Simulation summary

rhombohedral Rb4PtAs2 (11-20) surface (R-3m, #166), 5.8 Å slab / r²SCAN / mean NN distance: 2.887 Å / z_max − z_min of the slab's atomic positions: 3.795 Å / minimum nearest-neighbour distance: 2.340 Å